Calculations on Zn substituting for Si in TaNiSi in R-3m (1 in 8) with DFT-r2SCAN yield a density of electronic states g(E) within roughly 0.4 eV on either side of the Fermi level of 0.539 states/eV per atom. Calculations on HfNb₄N₅ in I4/m with r2SCAN+SOC yield a density of electronic states g(E) within roughly 0.4 eV on either side of the Fermi level of 0.307 states/eV per atom. Calculations on Y4SiSbTe2 in P2/m with r2SCAN+rVV10+SOC yield a density of electronic states g(E) within roughly 0.4 eV on either side of the Fermi level of 0.286 states/eV per atom. With DFT-PBEsol, we obtain for HfTi₃N in Amm2 a density of electronic states g(E) within roughly 0.4 eV on either side of the Fermi level of 0.921 states/eV per atom and a highest Γ-point phonon frequency of the simulation cell of 573.2 1/cm.